Computed values

r2SCAN shifted to the HSE06 gap predicts that LaRuH5 (space group Immm) has a long-wavelength index of refraction of 2.65, an electronic contribution to the dielectric constant of 7.01, a refractive index at 589 nm of 2.93, a long-wavelength refractive-index anisotropy of 0.235, a Δn at 589 nm of 0.342 and a direct optical absorption onset E_onset at 1 μm⁻¹ of 2.17 eV.
r²SCAN predicts that ScZrCu2 (space group Pm) has a stiffness coefficient c11 of 142 GPa, a stiffness coefficient c12 of 76.0 GPa, a stiffness coefficient c13 of 73.2 GPa, a stiffness coefficient c22 of 171 GPa, a stiffness coefficient c23 of 86.9 GPa and a stiffness coefficient c33 of 169 GPa.
r²SCAN predicts that orthorhombic Al3Nb12Ti (space group Pmmm, #47) has a DOS at the Fermi level of 1.17 per eV per atom.
r2SCAN+rVV10 shifted to the HSE06 gap predicts that monoclinic NaNpRb2Se4 (space group P2/m, #10) has a long-wavelength index of refraction of 2.60, an electronic contribution to the dielectric constant of 6.78, a refractive index at 589 nm of 2.44, a long-wavelength refractive-index anisotropy of 0.496, a Δn at 589 nm of 0.528 and a direct optical absorption onset E_onset at 1 μm⁻¹ of 1.04 eV.
r²SCAN gives Ra2Ag5AmS6 (space group C2/m) an average volume of silver atoms by Bader partitioning of 20.1 Å^3, an average volume of radium atoms by Bader partitioning of 29.8 Å^3, an average volume of americium atoms by Bader partitioning of 20.4 Å^3 and an average volume of sulfur atoms by Bader partitioning of 26.5 Å^3.
r²SCAN predicts that monoclinic AgCa8Mg2 (space group C2/m, #12) has an intensity reflection coefficient at 450 nm of 56 %, an intensity reflection coefficient at 550 nm of 68 %, an intensity reflection coefficient at 633 nm of 74 % and an intensity reflection coefficient at 650 nm of 74 %.
r²SCAN predicts that hexagonal AsBiHfZr (space group P-6m2, #187) has a Hf-5d N(EF) per eV per Hf atom of 0.41, a Zr-4d N(EF) per eV per Zr atom of 0.51, a Bi-6s N(EF) per eV per Bi atom of 0.005, a Bi-6p N(EF) per eV per Bi atom of 0.038, an As-4s N(EF) per eV per As atom of 0.001 and an As-4p N(EF) per eV per As atom of 0.021.
r²SCAN gives hexagonal BaSi2 (barium disilicide) (space group P6/mmm, #191) a number of electrons in occupied 5p states per Ba atom of 6.0, an occupied Ba 5p band center relative to the Fermi level of -13.73 eV, a number of electrons in occupied 3p states per Si atom of 3.3 and an occupied Si 3p band center relative to the Fermi level of -3.68 eV.
r2SCAN+rVV10 gives triclinic AlCrLa3Se7 (space group P1, #1) an energy offset ΔE to the next same-spin valence band of 0.01 eV.
r²SCAN gives tetragonal La3MgN3 (space group P4/mmm, #123) a La-5d N(EF) per eV per La atom of 0.47, a La-4f N(EF) per eV per La atom of 0.055 and a N-2p N(EF) per eV per N atom of 0.15.
r²SCAN predicts that tetragonal AuFe4Pd5 (space group P4/mmm, #123) has a mean net atomic charge of Fe from Bader analysis of 0.61 e, a mean net atomic charge of Pd from Bader analysis of -0.46 e and a mean net atomic charge of Au from Bader analysis of -0.13 e.
r²SCAN predicts that tetragonal Au2LaSc (space group P4/mmm, #123) has a number of electrons in occupied 5d states per La atom of 2.4, an occupied La 5d band center relative to the Fermi level of -2.00 eV, a number of electrons in occupied 4f states per La atom of 0.2, an occupied La 4f band center relative to the Fermi level of -1.70 eV, a number of electrons in occupied 3d states per Sc atom of 1.8 and an occupied Sc 3d band center relative to the Fermi level of -2.50 eV.